First-principles data

crystal & functional & remark & log10(k$_{d}$/s⁻¹) for desorption at 200 °C & log10(k$_{d}$/s⁻¹) for desorption at 300 °C & log10(k$_{d}$/s⁻¹) for desorption at 400 °C \\
\hline
adsorbed NHNH on Mo(321) & detailed balance with unit sticking on optB88-vdW//rev-vdW-DF2 & the same calculation in rev-vdW-DF2 missed its lab check on binding energies & -19.8 & -13.3 & -8.8 \\